Calculated properties

## Au4Ag5InSn2 (space group P3m1), Ga substituting for Sn (site 1 of 2), 1 in 8
PET-OMAD-S (machine-learned potential) results
substitution energy: -0.42 eV

## rhombohedral Tl$_2$InBiBr$_6$ (space group No. 146), $\mathrm{Cl_{Br}}$ (site 2 of 2), 1 in 18
HSE06 results
remark: doubtful: it includes the strain energy of another functional's geometry
substitution energy: -0.24 eV

## orthorhombic W$_2$Se$_3$Te (space group No. 25), $\mathrm{Bi_{Te}}$, 1 in 4
LDA results
remark: doubtful: it includes the strain energy of another functional's geometry
substitution energy: 1.57 eV

## orthorhombic CaTiO$_3$ (space group No. 62), vanadium dopant on a Ti site, 1 in 8
HSE06 results
remark: doubtful: it includes the strain energy of another functional's geometry
substitution energy: 1.93 eV

## monoclinic GaAlPSb (space group No. 6), $\mathrm{Se_{Sb}}$ (site 2 of 2), 1 in 8
GGA-PBEsol results
substitution energy: -0.23 eV

## orthorhombic WO$_3$ (space group No. 19), $\mathrm{Mo_{W}}$, 1 in 8
GGA-PBEsol results
substitution energy: 0.98 eV

## trigonal Y$_2$Ge (space group No. 157), $\mathrm{Pb_{Ge}}$ (site 2 of 2), 1 in 9
HSE06 results
substitution energy: 0.48 eV

## CuGe3As4 (space group Pmn21), P substituting for As (site 1 of 3), 1 in 16
GGA-PBEsol results
substitution energy: -0.17 eV